Calculations on a (010)-oriented orthorhombic strontium diiodide surface (Pbca) (7.6 Å thick film) with DFT-HSE06 yield an E_surf of 0.12 J/m². With DFT-PBEsol, we obtain for a (101̄1)-oriented hexagonal tungsten dinitride surface (P6₄22) (7.9 Å thick film) an E_surf of 1.61 J/m². With HISS, we obtain for a (100)-oriented tetragonal Al3 V5 surface (I4/mmm) (5.5 Å thick film) (remark: doubtful: it includes the strain energy of another functional's geometry) an E_surf of 2.29 J/m². With DFT-HSE06, we obtain for a (100)-oriented monoclinic Te3 Ti2 surface (C2/m) (12.0 Å thick film) (remark: doubtful: it includes the strain energy of another functional's geometry) an E_surf of 0.05 J/m². With HISS, we obtain for the (110) surface of CoCu2Al2 (I4mm) (6.3 Å film) (remark: doubtful: it includes the strain energy of another functional's geometry) an E_surf of 1.08 J/m². With DFT-r2SCAN, we obtain for a (112̄0)-oriented rhombohedral Ag3 Pt1 surface (R3̄m) (4.2 Å thick film) an E_surf of 1.39 J/m². With PET-OMat-S (machine-learned potential), we obtain for a (100)-oriented tetragonal Co4 Ga3 Ta1 surface (I4/mmm) (4.1 Å thick film) an E_surf of 1.58 J/m². With DFT-PBEsol, we obtain for a (0001)-oriented trigonal Pt2 Rh7 surface (P3̄1m) (6.6 Å thick film) an E_surf of 2.57 J/m². With PET-MAD-S 1.6 (machine-learned potential), we obtain for a (110)-oriented tetragonal Hf1 Mo1 Nb2 surface (P4/mmm) (6.8 Å thick film) an E_surf of 2.38 J/m². With GAM, we obtain for a (110)-oriented tetragonal Ru5 V4 Zr1 surface (P4/mmm) (8.4 Å thick film) (remark: doubtful: it includes the strain energy of another functional's geometry) an E_surf of 2.73 J/m². Calculations on a (101̄0)-oriented trigonal Au2 Ba1 Mg1 Zn2 surface (P3̄m1) (11.7 Å thick film) with HISS (remark: doubtful: it includes the strain energy of another functional's geometry) yield an E_surf of 1.00 J/m². With DFT-r2SCAN, we obtain for the (001) surface of In5Sn2 (C2/m) (7.4 Å film) (remark: doubtful: it includes the strain energy of another functional's geometry) an E_surf of 0.33 J/m². Calculations on a (101̄0)-oriented rhombohedral Au4 Y1 Zn3 surface (R3̄m) (6.4 Å thick film) with DFT (LDA) (remark: doubtful: it includes the strain energy of another functional's geometry) yield an E_surf of 1.43 J/m². With DFT-HSE06, we obtain for a (101̄0)-oriented trigonal C3 Hf2 V1 surface (P3̄m1) (5.5 Å thick film) (remark: doubtful: it includes the strain energy of another functional's geometry) an E_surf of 3.19 J/m². Calculations on a (110)-oriented tetragonal Au1 Ca5 Zn4 surface (P4/mmm) (5.1 Å thick film) with r2SCAN+D3(BJ)-ATM yield an E_surf of 0.76 J/m². Calculations on a (110)-oriented tetragonal Mo5 V4 surface (I4/mmm) (6.5 Å thick film) with DFT-r2SCAN yield an E_surf of 2.98 J/m². Calculations on the (11-20) surface of In2Al2AsSb3 (P3m1) (6.6 Å film) with DFT (LDA) (remark: doubtful: it includes the strain energy of another functional's geometry) yield an E_surf of 0.61 J/m². With DFT-r2SCAN, we obtain for the (100) surface of Co4Pt3 (I4/mmm) (4.0 Å film) an E_surf of 2.14 J/m². With DFT-PBEsol, we obtain for a (112̄0)-oriented hexagonal Ca1 Ga2 La1 Pd4 surface (P6̄m2) (8.7 Å thick film) an E_surf of 1.18 J/m². With DFT-PBEsol, we obtain for a (100)-oriented tetragonal praseodymium cuprate surface (I4/mmm) (5.9 Å thick film) an E_surf of 1.23 J/m². Calculations on a (110)-oriented tetragonal C1 La5 S4 surface (I4/m) (6.4 Å thick film) with DFT-PBEsol yield an E_surf of 0.89 J/m². Calculations on a (112̄0)-oriented rhombohedral B2 Ga3 N1 P4 surface (R3m) (3.4 Å thick film) with MACE-MPA-0 (machine-learned potential) yield an E_surf of 0.46 J/m². With HSE12s+SOC, we obtain for a (110)-oriented tetragonal Hg1 O2 Rb2 surface (I4/mmm) (11.6 Å thick film) (remark: doubtful: it includes the strain energy of another functional's geometry) an E_surf of 0.15 J/m². Calculations on a (100)-oriented triclinic trizinc diantimonide surface (P1̄) (4.2 Å thick film) with WC (remark: doubtful: it includes the strain energy of another functional's geometry) yield an E_surf of 0.45 J/m². Calculations on the (100) surface of RbCuO2 (C2/c) (6.4 Å film) with MACE-MPA-0 (machine-learned potential) yield an E_surf of 0.26 J/m². With r2SCAN+SOC, we obtain for the (11-20) surface of Ge5S2Se2Te (R3m) (3.9 Å film) (remark: doubtful: it includes the strain energy of another functional's geometry) an E_surf of 0.16 J/m². With DFT (LDA), we obtain for the (110) surface of TiTaNbIr (F-43m) (6.7 Å film) (remark: doubtful: it includes the strain energy of another functional's geometry) an E_surf of 3.02 J/m². Calculations on a (0001)-oriented hexagonal Cr1 Ir3 surface (P6₃/mmc) (6.4 Å thick film) with MACE-MPA-0 (machine-learned potential) yield an E_surf of 2.43 J/m². Calculations on a (112̄0)-oriented trigonal P1 Se2 Y3 surface (P3̄m1) (8.0 Å thick film) with rMS-RPBEl (remark: doubtful: it includes the strain energy of another functional's geometry) yield an E_surf of 1.03 J/m². With DFT-PBEsol, we obtain for a (010)-oriented orthorhombic Ag1 Al3 surface (Pmmn) (8.0 Å thick film) an E_surf of 1.15 J/m². With PET-MAD-S 1.6 (machine-learned potential), we obtain for a (101̄0)-oriented trigonal Au1 Cu2 Sn3 surface (P3̄m1) (10.9 Å thick film) an E_surf of 0.84 J/m². With MACE-MPA-0 (machine-learned potential), we obtain for a (100)-oriented monoclinic In1 Se3 Y1 surface (P2₁/m) (20.9 Å thick film) an E_surf of 0.17 J/m².